First-principles data

Crystal  Space group  Case  Functional  Remark  Result
a bilayer of GaSe-type Ga2SSe (Se-Ga-Ga-S from the bottom) on PtSe2 in AbC BaaB stacking  -  sites lettered from the bottom, anions in capitals, strained to a common lattice  optB86b-vdW  not checked against measurements  valence band edge referenced to the upper vacuum level -5.741 eV; conduction-band minimum (CBM) measured from the upper-surface vacuum level -4.583 eV
amorphous Ga-Zn-O with Ga:Zn = 5:1  -  Ga atom (bonded to 4 O; to 5 O without the defect; 2.28 Å from the defect) at an O vacancy (charge 0; the missing O was bonded to 3 Ga; nearest metals Ga at 1.5 Å, Ga at 1.6 Å, Ga at 2.3 Å, Ga at 3.4 Å and Ga at 3.4 Å)  r2SCAN  not checked against measurements; a learned potential made the glass; with the core hole its sign may differ  Ga 1s BE shift (initial state only) vs. mean Ga BE of the defect-free film 0.22 eV; ΔEB(Ga 1s, initial state) with respect to the same site in the defect-free cell 0.26 eV
Rh  Fm3̄m, #225  tensile loading in the [211] direction, uniaxial stress state  r2SCAN  run without spin, though a magnetic state lies lower at the highest stress  relative change in volume ΔV/V0 under 1% tensile strain 0.5 %; relative change in volume ΔV/V0 under 2.5% tensile strain 1.3 %; relative change in volume ΔV/V0 under 5% tensile strain 2.7 %; relative change in volume ΔV/V0 under 7.5% tensile strain 4.0 %
first intermediate on the Si–N cleavage pathway for OH⁻ attack on the SiN_x model cluster SiF₃-NHSiF₃ in water  -  3 further explicit waters, etchant at 1 mol/L, associative path; at this point: adduct  B3LYP-D4/C-PCM  -  interatomic distance r(Si-N) for the bond to the departing group 1.751 Å; new-bond length d(Si–O) 1.663 Å; angle of the new bond relative to the bond to the leaving group 123 degrees
adsorbed H atom on CH₂CHCH₂-precovered Ru(0001), CH₂CHCH₂ precoverage 2.9 × 10¹⁴ cm⁻²  -  1.02 nm² surface supercell  RPBE//rev-vdW-DF2  the same calculation in rev-vdW-DF2 missed its lab check on clean surfaces  formation energy relative to H₂(g) -0.34 eV; coverage-induced change in adsorption energy from the clean surface (positive if weaker) 0.14 eV
a-In–Ga–Zn–O with cation ratio In:Ga:Zn = 1:4:1  -  Ga atom (bonded to 4 O; 3.22 Å from the defect) at interstitial H (charge +1; as a hydroxyl; nearest metals Ga at 2.3 Å, In at 2.8 Å, Ga at 3.0 Å, Zn at 3.1 Å and Ga at 3.2 Å)  r2SCAN  not checked against measurements; a learned potential made the glass; includes a lasting rearrangement of the glass; without the cell's charged background, about 0.2 eV higher per unit of positive charge; with the core hole its sign may differ  Ga 1s BE shift (initial state only) vs. mean Ga BE of the defect-free film -0.48 eV; ΔEB(Ga 1s, initial state) with respect to the same site in the defect-free cell -0.03 eV
sapphire (Al₂O₃)  -  F–Hf complex (FO–HfAl), charge 0, atom: Hf with 5 O at 2.05 to 2.13 Å, 1 F at 2.17 Å and 1 Al at 2.62 Å, part of the defect  r2SCAN  -  ground-state Bader charge of Hf 1.75 e
InGaZnO₄ in a low-density amorphous state at 5.53 g/cm³  -  O atom (bonded to 1 Ga and 2 Zn; 3.45 Å from the defect) at an O vacancy (charge +2; the missing O was bonded to 1 In, 1 Ga and 2 Zn; nearest metals Zn at 1.5 Å, Ga at 2.3 Å, In at 2.4 Å, Ga at 3.2 Å and Zn at 3.3 Å)  r2SCAN  such values missed their lab check; a learned potential made the glass  ¹⁷O QCC (C_Q) 5.38 MHz; ηQ 0.63
the reaction Ti(C6H6)2* → Ti(C6H6)* + C6H6* on Si-terminated C54-TiSi2(111) precovered with 8.8 Cl per nm²  -  1.82 nm² cell  RPBE//rev-vdW-DF2  the layer has a lower arrangement that the search missed; the barrier may be far too high, as the path may not begin at the reactant's lowest pose; the surface itself rearranges; the layer rearranges into a higher form than its reference, and a lower one may exist; may include a further rebuilding of the surface; any barrier to entering the layer is left out; DFT didn't follow the whole path  apparent activation energy relative to the gas-phase reactant 0.35 eV
atomic F adsorbed on Si-terminated tetragonal WSi2(112) precovered with 16.9 F per nm²  -  1.24 nm² cell  optB88-vdW//rev-vdW-DF2  the same calculation in rev-vdW-DF2 missed its lab check on clean surfaces; the surface itself rearranges; the layer rearranges into a lower form than its reference; the layer has a lower arrangement that the search missed; may include a further rebuilding of the surface  adsorption energy, with more negative values meaning stronger binding -4.55 eV; coverage-induced change in adsorption energy from the clean surface (positive if weaker) 1.08 eV
amorphous In-Zn-O with In:Zn = 1:2  -  In atom (bonded to 5 O; 3.79 Å from the defect) at an O vacancy (charge 0; the missing O was bonded to 2 In and 2 Zn; nearest metals In at 1.5 Å, Zn at 1.9 Å, Zn at 2.4 Å, In at 2.5 Å and Zn at 2.9 Å)  r2SCAN  not checked against measurements; a learned potential made the glass; includes a lasting rearrangement of the glass; with the core hole its sign may differ  In 1s BE shift (initial state only) vs. mean In BE of the defect-free film 0.23 eV; ΔEB(In 1s, initial state) with respect to the same site in the defect-free cell 0.28 eV
five-coordinate site of ScF₃(100)  -  ligand transfer F* + HCl → Cl* + HF, which hands Cl to a top Sc atom (originally bonded to 5 F), surface unit cell of 1.62 nm²  r²SCAN+rVV10  not checked against measurements  energy of the deepest well located, relative to the separated reactants -1.36 eV; energy of the separated products relative to the most strongly bound state found 1.40 eV
amorphous In-Ga-O with In:Ga = 1:1  -  O atom (neighbours Ga at 1.91 Å (which has 5 O), In at 2.10 Å (5 O), In at 2.12 Å (6 O)), pristine, quenched model 8, 1 eV broadening, energies calibrated against the measured ZnO peak  r²SCAN with a full core hole  not checked against measurements; a learned potential made the glass  oxygen K-edge photoabsorption cross section at peak 1 of 4 0.98 Mb; maximum cross-section σ_max of O K-edge absorption peak 2 of 4 0.72 Mb; peak absorption cross section σ_peak at the oxygen K edge (3rd peak out of 4) 0.64 Mb; peak absorption cross section σ_peak at the oxygen K edge (4th peak out of 4) 0.43 Mb
AlAs (F-43m) with Zn on 6.25% of the Al sites (1.4×10²¹ cm⁻³)  -  periodic array of neutral dopants, at the undoped r2SCAN lattice, no spin-orbit coupling  r2SCAN  the same calculation in HSE06 missed its lab check  calculated bandgap shift upon doping, measured between the host-like band edges -0.050 eV
SnF4(001)  -  ligand transfer F* + Sn(acac)2 → acac* + SnF(acac), which hands acac to a top Sn atom (originally bonded to 6 F), 1.65 nm² cell  r²SCAN+rVV10  this method missed its lab check on barriers; a higher saddle may lie on the way; the saddle covers only a later part of the step; the saddle covers only part of the step  backward barrier from the adsorbed product state 0.18 eV
isolated slab with 6 metal-atom layers built from bulk P42/nmc Hf₀.₅Zr₀.₅O₂ in the (110) orientation  -  hkl for a 3.6 × 3.6 × 5.2 Å cell, Hf/Zr planes alternating, +2 O (peroxide) per face per 26 Å²  one-shot HSE06 on r²SCAN+rVV10 orbitals and geometries  not checked against measurements; it may have no barrier to the lower form; only metastable; the k-mesh can miss a band edge  electron affinity (EA) based on the bulk conduction band edge, averaged over the top and bottom surfaces 3.15 eV
SiHCl₃ adsorbed on Si-terminated PtSi(011) (axes b < a < c) with 17.7 Pt per nm² adsorbed beforehand  -  1.58 nm² surface supercell  r²SCAN+rVV10//rev-vdW-DF2  the same calculation in rev-vdW-DF2 missed its lab check on clean surfaces; an adsorbed state may be short-lived; it may split as it lands  adsorption energy, with more negative values meaning stronger binding -0.83 eV
initially bare TiO₂-terminated tetragonal SrTiO₃(001) surface with 2 F in place of each of 2.5 O per nm²  -  removal of one surface atom as TiF4(g), surface unit cell of 1.21 nm²  r²SCAN+rVV10  not checked against measurements; an upper bound  lowest removal energy found among the sites, with any ligands supplied by the surface 5.87 eV
SiFI₃(ads) → SiFI₂(ads) + I(ads) on Si-terminated Mo₅Si₃(110)  -  -  optB88-vdW//rev-vdW-DF2  not checked against measurements  reaction energy for separately adsorbed reactants and products -1.98 eV
nitrogen substituting for oxygen together with added hydrogen near the amorphous SiO₂/amorphous InGaZnO₄ interface  -  6.3 angstroms inside the InGaZnO₄ (amorphous) from interface 2  r2SCAN  one site in one model; a metastable level in HSE06; the glass itself may hold the carrier; includes a wider rearrangement of the stack; the same calculation in HSE06 missed its lab check  ε(+1/0) − E_VBM, a-InGaZnO₄ 0.69 eV
α-cristobalite SiO2(101) with 4.9 single silanols per nm²  -  surface O atom (bonded to H and Si, and to Ga of the adsorbate; donating an H bond to O; 0.1 Å below the adsorbate-free surface's top heavy atom) beside the adsorbed product of the step O-GaCl2* + Sb(SiMe3)3 → O-GaCl(Sb(SiMe3)2)* + SiMe3Cl (earlier: GaCl3 monomer binds at O-H and loses Cl as HCl), coverage 0.61 per nm²  r²SCAN ΔSCF on r²SCAN+rVV10 geometries  its lab check passed, but had no case like this; the product may have lower forms  initial-state contribution to the substrate-referenced oxygen 1s binding-energy shift 1.40 eV
Si dangling bond (backed by three O) near the interface of SiO2 on Si(001) under 1.5% biaxial compression  -  3.6 Å into the amorphous SiO2 from interface 2, total charge 0, reaction: Si• + H2 → Si-H + H  r²SCAN+rVV10 + transition-state theory with a kT/h prefactor  one path at one site in one model; the same calculation in HSE06 missed its lab check  lg(kf/s⁻¹), ZPE-corrected, at 125 °C 8.6; lg(kf/s⁻¹), ZPE-corrected, at 400 °C 10.6
perovskite-phase BaZrO₃ with 1 yttrium and 1 niobium co-substituted for zirconium in every 8 formula units  -  lowest-energy configuration found, relaxed to zero stress, space group P4/m  LDA  not checked against measurements  calculated band gap 2.57 eV
GaN  -  Mg–Mn complex (MgGa–MnGa), charge +1, spin 1, about Cs symmetry, nucleus: N with 1 Mn at 1.76 Å, 2 Ga at 2.02 Å and 1 Mg at 2.14 Å, 1.76 Å from the atom with the most spin  HSE06  -  ¹⁴N A-tensor eigenvalue of smallest magnitude -0.46 MHz; principal component of A(¹⁴N) with the second-largest magnitude -0.85 MHz; A(¹⁴N) principal value (largest in magnitude) -8.26 MHz; core-polarization contribution to the ¹⁴N isotropic hyperfine coupling constant 1.76 MHz